According to GGA-PBE, SmMn6Si6 (space group P6/mmm) has a lattice constant a of 5.063 Å and a lattice constant c of 7.906 Å. At the GGA-PBEsol level, Ti₅VC₆ (space group C2/m) shows a lattice constant a of 5.226 Å, a lattice constant b of 9.054 Å, a lattice constant c of 5.227 Å, a density of 5.161 g/cm³, a mean distance to the nearest neighbour of 2.119 Å and a β of the conventional cell of 109.5 °. At the GGA-PBEsol level, Na₂MnCoAs₂ (space group P4̄m2) (-0.8% biaxial strain in the (110) plane) (remark: doubtful) shows a lattice constant a of 3.878 Å, a lattice constant c of 6.933 Å, a density of 4.934 g/cm³, a mean distance to the nearest neighbour of 2.555 Å, a shortest distance from Mn to its first shell of neighbours of 2.366 Å and a longest distance from Mn to its first shell of neighbours of 2.366 Å. At the r²SCAN level, Ba₃HfZr₂O₉ (space group P4/mmm) shows a lattice constant a of 4.192 Å, a lattice constant c of 12.58 Å, a density of 6.889 g/cm³ and a mean distance to the nearest neighbour of 2.264 Å.